Computed values

amorphous SiO2 with 4.1 OH/nm², reaction [C5H13O2Si]* + Mo(PhEt)2 → [C5H13O2Si]Mo(PhEt)* + PhEt (Mo(PhEt)2 = bis(ethylbenzene)molybdenum) at a full inhibitor layer of trimethoxy(propyl)silane (bound by Si(nPr)(OMe)3 + H* → SiC5H13O2* + CH4O; 2.8 per nm²), less one molecule per cell,, 1.45 nm² surface unit cell, gas-phase pressure of 10 Pa by transition-state theory on rev-vdW-DF2//r2SCAN+rVV10 (remark: not checked against measurements; from a constrained structure, not a true saddle; one patch of a glass that a learned potential made; the constraint may raise the top; the slab has a lower form; with estimated vibrations) → log10 of the net turnover frequency in s⁻¹ at 150 °C, neglecting competing reactions -27.5, log10 of the net turnover frequency in s⁻¹ at 250 °C, neglecting competing reactions -22.6, log10 of the net turnover frequency in s⁻¹ at 350 °C, neglecting competing reactions -19.3
isolated F⁰–As⁰ atom pair, lowest electronic state found, relative to the separated-atom limit by scalar-relativistic MP2 (remark: not checked against measurements) → pair potential V(r) at r = 0.15 Å 9933.2 eV, pair potential V(r) at r = 0.2 Å 5700.9 eV, pair potential V(r) at r = 0.3 Å 2420.2 eV, pair potential V(r) at r = 0.35 Å 1636.8 eV, pair potential V(r) at r = 0.4 Å 1140.5 eV, pair potential V(r) at r = 0.45 Å 817.4 eV